First-principles data

According to HSE06+rVV10 on r2SCAN+rVV10 geometries, single Pd atom on freestanding pristine monolayer WSe2 in the 1H phase (remark: the same calculation in r2SCAN+rVV10 missed its lab check) has a maximum binding energy over all sites, relative to the free atom (positive = bound) of 1.88 eV and a penetration transition-state energy vs. free atom of 2.09 eV.
At the PBEsol on rescaled r2SCAN geometries level, the Si-H pair (Si on Cu's site and interstitial H) in Cu (space group Fm-3m) (108-site supercell) (remark: not checked against measurements) shows a binding energy Eb in the most energetically favorable arrangement identified (positive values indicate attraction) of -0.007 eV.